First-principles data

- NaLi2Fe3O6 [C2/m, no. 12]: r²SCAN (remark: doubtful: the cell and its end members may not have kept one structure) excess enthalpy over a mechanical mixture of R-3m NaFeO2 and R-3m LiFeO2 18.98 meV per atom
- Na2LiFe3O6 [C2/m, no. 12]: LAK (remark: doubtful: it includes the strain energy of another functional's geometry) excess enthalpy over a mechanical mixture of R-3m NaFeO2 and R-3m LiFeO2 16.16 meV per atom